{"formula": "K2NaScCl6", "sg": "Fm-3m", "xc": "HSE06", "theoretical Eg (direct) [eV]": 5.53}
{"formula": "NaCu3Te2", "sg": "R-3m", "xc": "r²SCAN+rVV10", "enthalpy of formation [eV atom⁻¹]": -0.28}
{"formula": "LiBi2CuS4", "sg": "Cmcm", "xc": "r²SCAN+rVV10", "magnetization M [Bohr magnetons per atom]": 0.00}
{"formula": "Mn2CoCuSb2", "sg": "I-42d", "xc": "r²SCAN", "enthalpy of formation [eV atom⁻¹]": -0.17}
{"formula": "RbNaGeF6", "sg": "F-43m", "xc": "DD-r²SCANH with spin-orbit coupling", "Eg^dir − Eg (DD-r2SCANH) [eV]": 0.00}
{"formula": "PdCrCl6", "sg": "R3", "xc": "r²SCAN+U", "enthalpy of formation [eV atom⁻¹]": -0.98}
{"formula": "BeCr2F7", "sg": "C2/c", "xc": "r²SCAN+U", "enthalpy of formation [eV atom⁻¹]": -3.03}
{"formula": "double perovskite Ca2InTaO6", "xc": "HSE06", "theoretical Eg (direct) [eV]": 5.85}
{"formula": "mercury(II) molybdate", "sg": "C2/c", "xc": "r²SCAN", "enthalpy of formation [eV atom⁻¹]": -1.58}
{"formula": "HfMo2", "sg": "Fd-3m", "xc": "r²SCAN", "K0 [GPa]": 205}
{"formula": "TlRaO2Br", "sg": "Cmcm", "xc": "r²SCAN+rVV10", "average volume per atom [Å^3/atom]": 24.9}
{"formula": "KBa3SnSb", "sg": "R3m", "xc": "HSE06", "theoretical VBM–CBM gap [eV]": 0.84}
{"formula": "Fe3SbAs2O12", "sg": "P21/c", "xc": "a test of r²SCAN+U's magnetic order (no splitting calculated)", "mean altermagnetic spin-splitting energy calculated with the HSE06 hybrid functional [eV]": 0.000}
{"formula": "Eu2Zn2Sb2O", "sg": "P-4m2", "xc": "GGA-PBE", "largest site-resolved magnetic moment [μB]": 6.53, "magnetisation μ0M [T]": 1.00, "spin polarization ratio at the Fermi energy (absolute value) [%]": 97, "energy of the lowest non-ferromagnetic order relative to the ferromagnetic state [meV per magnetic atom]": 11}
{"formula": "PdZrF6", "sg": "R-3", "xc": "r²SCAN", "average volume per atom [Å^3/atom]": 15.5}
{"formula": "Y2ScIn3", "sg": "P-3m1", "xc": "GGA-PBE", "elastic shear modulus [GPa]": 19, "elastic modulus [GPa]": 52}
{"formula": "RbKCl", "sg": "R3m", "xc": "r²SCAN+rVV10", "theoretical VBM–CBM gap [eV]": 0.00}
{"formula": "thallium(I) hydroxide", "sg": "R3m", "xc": "rev-vdW-DF2", "theoretical Eg (direct) [eV]": 1.84}
{"formula": "KMnGaAs2", "sg": "I-4m2", "xc": "r²SCAN linear response, mean field", "T_N^MFA (linear response) [K]": 742}
{"formula": "YbMgPb", "sg": "Pnma", "xc": "r²SCAN", "enthalpy of formation [eV atom⁻¹]": -0.53}
{"formula": "arsenic trioxide", "sg": "P212121", "xc": "r²SCAN+D4", "density ρ [g/cm³]": 3.96, "measured": "As2O3 (cubic, Fd-3m): density = 3.86 g/cm³"}
{"formula": "Rb2KInCl6", "sg": "Fm-3m", "xc": "r²SCAN+rVV10", "magnetization M [Bohr magnetons per atom]": 0.00}
{"formula": "3R-ZrCl2", "sg": "R3m", "xc": "r²SCAN+D3", "density ρ [g/cm³]": 4.19, "decomposition energy (negative if stable) [meV per atom]": -103}
{"formula": "Rb2Pt3Se4", "sg": "Fmmm", "xc": "GGA-PBE", "density ρ [g/cm³]": 6.77, "decomposition energy (negative if stable) [meV per atom]": -2, "cohesive energy [eV atom⁻¹]": 3.87}